Calculated properties

## orthorhombic GeSe, two-dimensional crystal, 1-layer
rev-vdW-DF2 results
cleavage energy: 0.48 J/m²

## Mo1 S6 W2 in Cm, two-dimensional crystal, 1-layer
PBE+D3(BJ) results
cleavage energy: 0.54 J/m²

## ordered GaTe0.5Se0.5 in P6_3mc, two-dimensional crystal, 3 monolayers
r2SCAN+D3(BJ) results
cleavage energy: 0.27 J/m²

## 4H-CdI2, two-dimensional crystal, 1-layer
MACE-MPA-0+D3(BJ) (machine-learned potential) results
cleavage energy: 0.22 J/m²

## In1 Sb1 Te3 in R3m, two-dimensional crystal, 2 monolayers
PBE+D3(BJ) results
cleavage energy: 0.47 J/m²

## Bi2 Ge1 Te4 in R-3m, two-dimensional crystal, 1-layer
rVV10 results
cleavage energy: 0.41 J/m²

## rhombohedral MoS2, two-dimensional crystal, 1-layer
r2SCAN+D3(BJ)-ATM results
cleavage energy: 0.31 J/m²

## SrSbSe2F in P4/nmm, sheet, 1 layer
PET-MAD-S 1.6+D3(BJ) (machine-learned potential) results
cleavage energy: 0.50 J/m²

## O1 Sn1 in Pmn2_1, two-dimensional crystal, 2 monolayers
CHGNet 0.3.0+D3(BJ) (machine-learned potential) results
cleavage energy: 0.35 J/m²

## ordered InSe0.5S0.5 in R3m, two-dimensional crystal, 4 monolayers
PET-OMAD-S+D3(BJ) (machine-learned potential) results
cleavage energy: 0.50 J/m²

## 4H-SnS2 in P63mc, sheet, 2 layers
revPBE+D3(BJ) results
cleavage energy: 0.59 J/m²

## NbSnS4 in P2/m, sheet, 1 layer
rev-vdW-DF2 results
cleavage energy: 0.40 J/m²

## ordered W0.25Mo0.75O3 in Amm2, two-dimensional crystal, 2 monolayers
rev-vdW-DF2 results
cleavage energy: 0.28 J/m²

## 2H-TaS2 in P63/mmc, sheet, 1 layer
vdW-DF-C09 results
cleavage energy: 0.54 J/m²

## molybdomenite (PbSeO3), two-dimensional crystal, 1-layer
vdW-DF2 results
cleavage energy: 0.86 J/m²

## SnPt2Se6 in C2/m, sheet, 2 layers
PBE+D3(BJ) results
cleavage energy: 0.54 J/m²

## 3R-WS2, two-dimensional crystal, 4 monolayers
PET-MAD-S 1.6+D3(BJ) (machine-learned potential) results
cleavage energy: 0.57 J/m²

## Pt1 S2 Se1 Sn1 Te1 in Pm, two-dimensional crystal, 2 monolayers
PBE+D3(BJ) results
cleavage energy: 0.51 J/m²

## Hf3 Se5 Te1 in Cm, two-dimensional crystal, 1-layer
PBE+D3(BJ) results
cleavage energy: 0.42 J/m²

## GaS in R-3m, sheet, 1 layer
PBE+D3(BJ) results
cleavage energy: 0.30 J/m²

## monoclinic InSe in C2/m, sheet, 3 layers
r2SCAN+D3(BJ) results
cleavage energy: 0.43 J/m²

## Mo1 Nb1 Re1 S6 in Cm, two-dimensional crystal, 1-layer
r2SCAN+D3(BJ) results
cleavage energy: 0.44 J/m²

## Ga1 In1 Se3 in R3m, two-dimensional crystal, 2 monolayers
PBE+D4 results
cleavage energy: 0.43 J/m²

## F12 Mn1 Sb2 in P-1, two-dimensional crystal, 2 monolayers
r2SCAN+rVV10 results
cleavage energy: 0.29 J/m²